Calculated properties

[DFT (r2SCAN)] N on O's site in amorphous InGaZnO4 of low density (5.53 g/cm³), charge +1, as N bonded to an O, with O bonded to Ga at 1.88 Å, In at 2.27 Å, Zn at 2.46 Å, Zn at 2.49 Å, and N bonded to Zn at 1.92 Å, Zn at 1.96 Å, Ga at 2.04 Å (remark: a learned potential made the glass): d(O–N) = 1.569 Å, harmonic wavenumber of the highest localised defect vibration (host immobilised) = 734 cm⁻¹, net Bader charge of that oxygen atom = -0.94 e, net Bader charge of that nitrogen atom = -0.88 e